* YScAgCu, (110) film, about 10 Å thick, with Lu for the outermost Y: HSE06 work function 3.5 eV